Simulation summary

1. CrGa3 [I4/mmm]: PET-OMat-S (machine-learned potential) (remark: not the ground state; without LO-TO splitting) highest zone-center phonon frequency 209 cm-1
2. potassium tetrafluoromanganate(II) (K₂MnF₄) [Fmmm]: LDA (remark: doubtful: it includes the strain energy of another functional's geometry) formation energy -2.8 eV/atom